Simulation summary

Calculations on a triclinic Na5Fe6O12(1 1 4) slab [P-1, No. 2] with r²SCAN+U+rVV10 yield a surface energy per unit area of 0.73 J m-2.
Calculations on rhombohedral Ti36N43 [R3, No. 146] with r²SCAN yield a magnetization M of 0.00 μB per atom.
With r²SCAN, we obtain for trigonal SrCa2O3 [P-3m1, No. 164] a volumetric mass density of 4.02 g/cm³, a formation energy with respect to competing phases of 25 meV/atom and a cohesive energy (E_coh) of 5.52 eV/atom.
Calculations on a monoclinic InGaF4(1 0 0) slab [Cc, No. 9] with r²SCAN (remark: may be polar) yield a surface energy per unit area of 0.92 J m-2.
Calculations on calcite-type InBO3 with r²SCAN+rVV10 yield a CB to CB+1 separation ΔE at the CBM k-point of 3.54 eV, a smallest energy separation to the next band among states near the valence band maximum of 0.20 eV, a minimum eigenvalue of the hole effective-mass tensor of 1.36 m_e, a hole effective mass in the heaviest direction of 3.93 m_e, an abs(Ev↑ − Ev↓) of 0.00 eV and a VB1–VB2 splitting at the VBM of 0.56 eV.
Calculations on Li3NbS4 [I-43m] with r²SCAN+rVV10 yield an incompressibility of 48 GPa.
Calculations on TiCoGe [P-62m] with r²SCAN yield an incompressibility of 168 GPa.
Calculations on hexagonal BaTiO3 [P63/mmc] with r²SCAN yield a calculated Eg of 2.23 eV. Measurements on BaTiO3 (perovskite) find a band gap of 3.2 eV (approximate, undoped).
With r²SCAN+rVV10, we obtain for monoclinic MgCdIn2I6 [P2_1/m, No. 11] a magnetization M of 0.00 μB per atom.
Calculations on orthorhombic Sr2Si5N8 [Pnma, No. 62] with r²SCAN yield a volumetric mass density of 3.90 g/cm³, a formation energy with respect to competing phases of -47 meV/atom and a cohesive energy (E_coh) of 5.74 eV/atom.
With r²SCAN, we obtain for ScGa7N8 [Cm] an incompressibility of 187 GPa.
Calculations on an orthorhombic HfAsN(0 1 0) slab [Cmcm, No. 63] with r²SCAN yield a surface energy per unit area of 0.66 J m-2.